First-principles data

formula; case; functional; remark; result
gas-phase EI fragmentation InH2(OH2) + e⁻ → [InH(OH2)]⁺ + H + 2e⁻; -; ωB97M-V//ωB97X-D3(BJ); not checked against measurements; reaction threshold energy from thermochemistry at 0 K 8.75 eV
free-standing (101) slab of polar orthorhombic (Pca21) HfO2 with 8 cation layers; polar axis c, with 1 HF taken up on each face per 36 Å² cell; r2SCAN+rVV10; not checked against measurements; "d_1,2 (cation layers numbered from the P+ surface) 1.506 Å; d_2,3 (cation layers numbered from the P+ surface) 1.930 Å; d_3,4 (cation layers numbered from the P+ surface) 1.801 Å; d_4,5 (cation layers numbered from the P+ surface) 1.859 Å; d_5,6 (cation layers numbered from the P+ surface) 1.841 Å; d_6,7 (cation layers numbered from the P+ surface) 1.908 Å"
(100) crystal plane of beta-phase ZrF4, as a surface; "ligand transfer F* + AlCl(CH3)2 → CH3* + AlFCl(CH3), which hands CH3 to a top Zr atom (originally bonded to 6 F; already with 2 CH3 in place of as many F), 1.54 nm² cell"; r2SCAN+rVV10; the saddle may be that of another motion; "ZPVE correction to the activation barrier from the adsorbed state -0.02 eV; ZPE(TS) − ZPE(separated reactants) 0.04 eV"
gaseous WO2Cl; name: chlorodioxotungsten; CCSD(T)//ωB97X-D3(BJ); not checked against measurements; "IE_v 9.92 eV; ionization energy (adiabatic) 9.43 eV; electron affinity at the fixed neutral geometry 2.40 eV; adiabatic EA 2.62 eV; vertical detachment energy (VDE) of the anion 2.66 eV"
amorphous In-Ga-Zn oxide (In:Ga:Zn = 5:1:3); "In atom (bonded to 5 O; 2.81 Å from the defect) at interstitial H (charge -1; as H on metal; nearest metals In at 1.9 Å, In at 1.9 Å, In at 2.5 Å, In at 2.8 Å and Zn at 3.3 Å)"; r²SCAN; "such values missed their lab check, which had only other elements; a learned potential made the glass; usually not the lowest form at this charge; the sign means little, as η is near 1"; "¹¹⁵In quadrupolar coupling constant C_Q -143 MHz; EFG asymmetry parameter η 0.94"
the gas-phase reaction Ru(cymene)(tmm) → Ru(cymene) + tmm; cymene: p-cymene, tmm: trimethylenemethane; r2SCAN-D4//PBE0-D3(BJ); "not checked against measurements; a species has a lower, rearranged form"; reaction enthalpy ΔrH at T = 298 K 475.3 kJ mol⁻¹
gaseous CHF3; -; PBE0-D3(BJ); -; "molecular dipole moment 1.58 D; highest occupied molecular orbital (HOMO) energy -11.39 eV; calculated E_gap (HOMO-LUMO) 11.34 eV; vibrational zero-point energy 66.6 kJ mol⁻¹; standard absolute molar entropy, 298 K 260 J/(mol K); harmonic wavenumber of the strongest infrared band 1173 cm-1"
wurtzite Al0.75Sc0.25N alloyed with Gd at 2.08% of the cation sites; stress-free, one quasi-random Al35Sc12GdN48 cell, single domain; DFT-LDA; not checked against measurements; "stiffness tensor element c11 317 GPa; stiffness tensor element c12 153 GPa; stiffness tensor element c13 135 GPa; stiffness tensor element c33 230 GPa; stiffness tensor element c44 98 GPa"